Calculated properties

## B for Si in plane 5 (site 1, with 4 Si as neighbours) at a contact of amorphous Ti0.50Si0.50 on Si, sample 1
a tunnelling model on r2SCAN (VASP, relaxed) results
common logarithm of the specific contact resistance ρ_c in Ω·cm²: -9.34

## gallium dopant occupying germanium site 3, surrounded by 4 Ti, 2 Ge and 1 Si, in the film of an a-Ti0.50(Si,Ge)0.50-on-Si0.5Ge0.5 contact (sample 4)
a tunnelling model on HSE06 (our DFT code, unrelaxed) results
common logarithm of the specific contact resistance ρ_c in Ω·cm²: -8.85